Within r2SCAN meta-GGA, an In atom (bonded to 6 O; 2.49 Å from the defect) at interstitial H (charge -1; as H on metal; nearest metals Ga at 1.6 Å, In at 2.5 Å, In at 2.8 Å, In at 3.1 Å and Ga at 3.2 Å) in amorphous InGaZnO4 (remark: not checked against measurements; a learned potential made the glass; usually not the lowest form at this charge; without the cell's charged background, about 0.2 eV higher per unit of positive charge; with the core hole its sign may differ) is found to have an In 1s binding energy shift without final-state effects, relative to the In average in the defect-free film of 0.29 eV and an initial-state chemical shift of the In 1s XPS binding energy from the same atom's defect-free value of -0.11 eV.

Within r2SCAN meta-GGA, an In atom (bonded to 5 O; 3.62 Å from the defect) at an O vacancy holding two H (charge 0; as two H on metals; the missing O was bonded to 3 In and 1 Zn; nearest metals In at 2.1 Å, In at 2.1 Å, In at 2.1 Å, In at 3.3 Å and In at 3.8 Å) in amorphous In-Ga-Zn oxide (In:Ga:Zn = 4:1:1) (remark: not checked against measurements; a learned potential made the glass; includes a lasting rearrangement of the glass; with the core hole its sign may differ) is found to have an In 1s binding energy shift without final-state effects, relative to the In average in the defect-free film of -0.18 eV and an initial-state chemical shift of the In 1s XPS binding energy from the same atom's defect-free value of 0.23 eV.

An In atom (neighbours O at 2.12, 2.16, 2.17, 2.20 and 2.33 Å; H at 1.90 Å; nearest metal In at 3.21 Å; 1.9 Å from the defect) at an O vacancy holding two H (charge 0; as two H on metals; the missing O was bonded to 4 In; nearest metals In at 2.0 Å, In at 2.2 Å, In at 2.3 Å, In at 2.6 Å and In at 3.7 Å) in a-In2O3 was studied in r2SCAN meta-GGA (remark: not checked against measurements; a learned potential made the glass; with the core hole its sign may differ), where its In 1s binding energy shift without final-state effects, relative to the In average in the defect-free film equals 0.30 eV and its initial-state chemical shift of the In 1s XPS binding energy from the same atom's defect-free value equals 0.50 eV.

Within r2SCAN meta-GGA, an In atom (bonded to 4 O and 1 H; to 5 O without the defect; 2.28 Å from the defect) at an O vacancy holding one H (charge +1; as H on metal; the missing O was bonded to 2 In and 2 Zn; nearest metals Zn at 2.0 Å, In at 2.2 Å, Zn at 2.2 Å, In at 2.3 Å and Ga at 3.7 Å) in a-InGaZnO (In:Ga:Zn = 5:1:6) (remark: not checked against measurements; a learned potential made the glass; without the cell's charged background, about 0.2 eV higher per unit of positive charge; with the core hole its sign may differ) is found to have an In 1s binding energy shift without final-state effects, relative to the In average in the defect-free film of 0.00 eV and an initial-state chemical shift of the In 1s XPS binding energy from the same atom's defect-free value of 0.42 eV.

Within r2SCAN meta-GGA, an In atom (bonded to 5 O; 2.07 Å from the defect) at an O vacancy (charge +2; the missing O was bonded to 2 In and 1 Ga; nearest metals In at 2.1 Å, In at 2.4 Å, Ga at 2.6 Å, Ga at 3.6 Å and In at 3.7 Å) in amorphous InGaO_x (In/Ga = 1/1) (remark: not checked against measurements; a learned potential made the glass; includes a lasting rearrangement of the glass; without the cell's charged background, about 0.2 eV higher per unit of positive charge; with the core hole its sign may differ) is found to have an In 1s binding energy shift without final-state effects, relative to the In average in the defect-free film of 0.30 eV and an initial-state chemical shift of the In 1s XPS binding energy from the same atom's defect-free value of 0.30 eV.

Within r2SCAN meta-GGA, an In atom (bonded to 5 O; 3.98 Å from the defect) at interstitial H (charge +1; as a hydroxyl; nearest metals Ga at 2.7 Å, In at 2.8 Å, In at 2.8 Å, In at 2.8 Å and Zn at 2.9 Å) in a-InGaZnO (In:Ga:Zn = 3:1:2) (remark: not checked against measurements; a learned potential made the glass; includes a lasting rearrangement of the glass; without the cell's charged background, about 0.2 eV higher per unit of positive charge; with the core hole its sign may differ) is found to have an In 1s binding energy shift without final-state effects, relative to the In average in the defect-free film of -0.20 eV and an initial-state chemical shift of the In 1s XPS binding energy from the same atom's defect-free value of 0.08 eV.

Within r2SCAN meta-GGA, an In atom (with a share of the trapped electrons; neighbours O at 2.13, 2.21, 2.25, 2.37 and 2.45 Å; nearest metal Ga at 2.59 Å; 3.74 Å from the defect) at interstitial H (charge -1; as a hydroxyl; nearest metals Zn at 2.3 Å, Zn at 2.4 Å, Ga at 2.7 Å, Zn at 2.7 Å and Ga at 2.7 Å) in a-InGaZnO (In:Ga:Zn = 2:2:1) (remark: not checked against measurements; a learned potential made the glass; the structure isn't a minimum in HSE06; metals trap two of the electrons, and in HSE06 such forms are almost never as stable as charge +1; without the cell's charged background, about 0.2 eV higher per unit of positive charge; with the core hole its sign may differ) is found to have an In 1s binding energy shift without final-state effects, relative to the In average in the defect-free film of 0.09 eV and an initial-state chemical shift of the In 1s XPS binding energy from the same atom's defect-free value of 0.19 eV.

An In atom (bonded to 6 O; 2.60 Å from the defect) at an O vacancy (charge +2; the missing O was bonded to 3 In and 1 Zn; nearest metals Zn at 1.9 Å, In at 2.3 Å, In at 2.6 Å, In at 2.7 Å and In at 3.2 Å) in amorphous InZnO_x (In/Zn = 2/1) was studied in r2SCAN meta-GGA (remark: not checked against measurements; a learned potential made the glass; without the cell's charged background, about 0.2 eV higher per unit of positive charge; with the core hole its sign may differ), where its In 1s binding energy shift without final-state effects, relative to the In average in the defect-free film equals -0.11 eV and its initial-state chemical shift of the In 1s XPS binding energy from the same atom's defect-free value equals -0.08 eV.

An In atom (bonded to 6 O; to 5 O without the defect; 3.20 Å from the defect) at interstitial H (charge +1; as a hydroxyl; nearest metals Zn at 2.5 Å, In at 2.6 Å, In at 2.7 Å, In at 2.9 Å and In at 3.2 Å) in a-InGaZnO (In:Ga:Zn = 2:1:1) was studied in r2SCAN meta-GGA (remark: not checked against measurements; a learned potential made the glass; without the cell's charged background, about 0.2 eV higher per unit of positive charge; with the core hole its sign may differ), where its In 1s binding energy shift without final-state effects, relative to the In average in the defect-free film equals 0.05 eV and its initial-state chemical shift of the In 1s XPS binding energy from the same atom's defect-free value equals 0.07 eV.

An In atom (with a share of the trapped electrons; neighbours O at 2.10, 2.25 and 2.25 Å; nearest metal Zn at 2.67 Å; 2.65 Å from the defect) at interstitial H (charge -1; as a hydroxyl; nearest metals Zn at 2.5 Å, In at 2.5 Å, In at 2.5 Å, In at 2.7 Å and Zn at 2.9 Å) in a-InGaZnO (In:Ga:Zn = 4:2:3) was studied in r2SCAN meta-GGA (remark: not checked against measurements; a learned potential made the glass; it may ionize in a larger cell; metals trap two of the electrons, and in HSE06 such forms are almost never as stable as charge +1; without the cell's charged background, about 0.2 eV higher per unit of positive charge; with the core hole its sign may differ), where its In 1s binding energy shift without final-state effects, relative to the In average in the defect-free film equals 0.27 eV and its initial-state chemical shift of the In 1s XPS binding energy from the same atom's defect-free value equals 0.08 eV.

Within r2SCAN meta-GGA, an In atom (neighbours O at 2.11, 2.12, 2.22, 2.35 and 2.37 Å; H at 1.94 Å; nearest metal In at 3.29 Å; 1.94 Å from the defect) at an O vacancy holding one H (charge +1; as H on metal; the missing O was bonded to 3 In; nearest metals In at 1.9 Å, In at 2.2 Å, In at 2.8 Å, In at 3.3 Å and In at 3.6 Å) in amorphous In-Ga-Zn oxide (In:Ga:Zn = 10:1:1) (remark: not checked against measurements; a learned potential made the glass; without the cell's charged background, about 0.2 eV higher per unit of positive charge; with the core hole its sign may differ) is found to have an In 1s binding energy shift without final-state effects, relative to the In average in the defect-free film of 0.40 eV and an initial-state chemical shift of the In 1s XPS binding energy from the same atom's defect-free value of 0.41 eV.

Within r2SCAN meta-GGA, an In atom (neighbours O at 2.14, 2.18, 2.24, 2.27 and 2.36 Å; H at 1.80 Å; nearest metal Ga at 3.04 Å; 1.8 Å from the defect) at an O vacancy holding one H (charge -1; as H on metal; the missing O was bonded to 3 In; nearest metals In at 1.8 Å, In at 1.9 Å, In at 2.1 Å, Ga at 3.5 Å and In at 3.7 Å) in a-InGaZnO (In:Ga:Zn = 3:1:1) (remark: not checked against measurements; a learned potential made the glass; it may ionize in a larger cell; metals trap two of the electrons, and in HSE06 such forms are almost never as stable as charge +1; without the cell's charged background, about 0.2 eV higher per unit of positive charge; with the core hole its sign may differ) is found to have an In 1s binding energy shift without final-state effects, relative to the In average in the defect-free film of 0.24 eV and an initial-state chemical shift of the In 1s XPS binding energy from the same atom's defect-free value of 0.16 eV.

An In atom (bonded to 4 O; to 5 O without the defect; 2.65 Å from the defect) at an O vacancy holding one H (charge +1; as H on metal; the missing O was bonded to 1 In and 3 Zn; nearest metals Zn at 1.9 Å, Zn at 1.9 Å, Zn at 2.5 Å, In at 2.7 Å and In at 3.3 Å) in amorphous InZnO_x (In/Zn = 1/3) was studied in r2SCAN meta-GGA (remark: not checked against measurements; a learned potential made the glass; the structure isn't a minimum in HSE06; without the cell's charged background, about 0.2 eV higher per unit of positive charge; with the core hole its sign may differ), where its In 1s binding energy shift without final-state effects, relative to the In average in the defect-free film equals 0.10 eV and its initial-state chemical shift of the In 1s XPS binding energy from the same atom's defect-free value equals 0.11 eV.

Within r2SCAN meta-GGA, an In atom (bonded to 4 O; 2.54 Å from the defect) at interstitial H (charge -1; as a hydroxyl; nearest metals Zn at 2.1 Å, In at 2.5 Å, In at 2.5 Å, In at 2.6 Å and In at 3.2 Å) in amorphous InZnO_x (In/Zn = 5/1) (remark: not checked against measurements; a learned potential made the glass; it may ionize in a larger cell; metals trap two of the electrons, and in HSE06 such forms are almost never as stable as charge +1; without the cell's charged background, about 0.2 eV higher per unit of positive charge; with the core hole its sign may differ) is found to have an In 1s binding energy shift without final-state effects, relative to the In average in the defect-free film of 0.24 eV and an initial-state chemical shift of the In 1s XPS binding energy from the same atom's defect-free value of 0.09 eV.

Within r2SCAN meta-GGA, an In atom (bonded to 5 O; 3.25 Å from the defect) at interstitial H (charge -1; as a hydroxyl; nearest metals Zn at 2.4 Å, Zn at 2.6 Å, Zn at 2.7 Å, Zn at 2.7 Å and Zn at 2.9 Å) in amorphous InZnO_x (In/Zn = 1/1) (remark: not checked against measurements; a learned potential made the glass; it may ionize in a larger cell; metals trap two of the electrons, and in HSE06 such forms are almost never as stable as charge +1; includes a lasting rearrangement of the glass; without the cell's charged background, about 0.2 eV higher per unit of positive charge; with the core hole its sign may differ) is found to have an In 1s binding energy shift without final-state effects, relative to the In average in the defect-free film of 0.01 eV and an initial-state chemical shift of the In 1s XPS binding energy from the same atom's defect-free value of 0.26 eV.

An In atom (bonded to 6 O; 3.59 Å from the defect) at an O vacancy holding one H (charge -1; as H on metal; the missing O was bonded to 1 Ga and 2 Zn; nearest metals In at 1.6 Å, In at 1.8 Å, Zn at 1.9 Å, Zn at 3.5 Å and In at 3.6 Å) in a-InGaZnO (In:Ga:Zn = 5:1:3) was studied in r2SCAN meta-GGA (remark: not checked against measurements; a learned potential made the glass; it may ionize in a larger cell; metals trap two of the electrons, and in HSE06 such forms are almost never as stable as charge +1; without the cell's charged background, about 0.2 eV higher per unit of positive charge; with the core hole its sign may differ), where its In 1s binding energy shift without final-state effects, relative to the In average in the defect-free film equals 0.05 eV and its initial-state chemical shift of the In 1s XPS binding energy from the same atom's defect-free value equals -0.02 eV.